{"formula": "InCuBa₃", "sg": "C2/m", "xc": "DFT-r2SCAN", "ΔEf [eV per atom]": -0.2}
{"formula": "SnCu₄Y", "sg": "F4̄3m", "xc": "DFT-r2SCAN", "ΔEf [eV per atom]": -0.2}
{"formula": "Er₂TbNa₃Te₆", "sg": "C2/m", "xc": "r²SCAN+rVV10", "ΔEf [eV per atom]": -1.6}
{"formula": "TiNa₂Sb₂S₆", "sg": "C2/m", "xc": "DFT-r2SCAN", "ΔEf [eV per atom]": -1.0}
{"formula": "AgPd₆Sc₅", "sg": "Immm", "xc": "DFT-r2SCAN", "ΔEf [eV per atom]": -0.8}
{"formula": "KLi3Fe(C2O4)3", "sg": "C2/c", "xc": "r²SCAN+U", "ΔEf [eV per atom]": -1.7}
{"formula": "TaPt7", "sg": "C2/m", "xc": "DFT-r2SCAN", "ΔEf [eV per atom]": -0.4}
{"formula": "SnHg₁₂F₇", "sg": "P1", "xc": "r²SCAN+rVV10", "ΔEf [eV per atom]": -1.0}
{"formula": "PdHg₂Rb₂I₄", "sg": "I4/mmm", "xc": "r²SCAN+rVV10", "ΔEf [eV per atom]": -0.8}
{"formula": "Sn₃CuCa", "sg": "Cmmm", "xc": "DFT-r2SCAN", "ΔEf [eV per atom]": -0.3}
{"formula": "C₅H₃NI₂", "sg": "Fmm2", "xc": "r²SCAN+rVV10", "ΔEf [eV per atom]": 0.1}
{"formula": "Cs2AgH3", "sg": "C2/c", "xc": "DFT-r2SCAN", "ΔEf [eV per atom]": -0.2}